{"compound": "calcium nickel nitride", "space_group": "P42/mmc", "system": "substitutional Mg on the Ni site (MgNi), 1 in 8", "method": "r²SCAN+rVV10", "remark": "doubtful", "total spin magnetic moment of the cell [μ_B]": 2.82}
{"compound": "Li2TeI6", "system": "neutral Li-on-Te antisite (LiTe) in a sheet, 63-atom cell", "method": "DFT (LDA)", "total spin magnetic moment of the cell [μ_B]": 3, "maximum atom-resolved spin moment [μ_B]": 0.346}
{"compound": "SrClBr", "space_group": "Pm", "system": "neutral Br monovacancy (VBr) (3-fold site), 24-atom cell", "method": "DFT-PBEsol", "total spin magnetic moment of the cell [μ_B]": 1, "maximum atom-resolved spin moment [μ_B]": 0.038}
{"compound": "MoI3", "space_group": "Pmmn", "system": "Se substituting for I (site 2 of 4), 1 in 24", "method": "N12", "total spin magnetic moment of the cell [μ_B]": 0.989}
{"compound": "tetragonal copper cadmium germanium selenide", "system": "substitutional Cl on the Se site (ClSe), 1 in 16", "method": "DFT-PBEsol", "remark": "doubtful: the moment doesn't fit the electron count, so bands are partly filled on this k-mesh", "total spin magnetic moment of the cell [μ_B]": 0.655, "maximum atom-resolved spin moment [μ_B]": 0.107}
{"compound": "BaAlBO3F2", "space_group": "P-62c", "system": "substitutional Sn on the Al site (SnAl), 1 in 6", "method": "DFT (r2SCAN)", "total spin magnetic moment of the cell [μ_B]": 1, "maximum atom-resolved spin moment [μ_B]": 0.194}
{"compound": "lanthanum niobate", "space_group": "I41/a", "system": "substitutional Hf on the Nb site (HfNb), 1 in 8", "method": "optB88-vdW", "total spin magnetic moment of the cell [μ_B]": 1.002, "maximum atom-resolved spin moment [μ_B]": 0.095}
{"compound": "PbVAsO6", "space_group": "P312", "system": "neutral Li in an interstitial position (Li_i), 27-atom cell", "method": "MGGAC", "total spin magnetic moment of the cell [μ_B]": 0.985, "maximum atom-resolved spin moment [μ_B]": 0.371}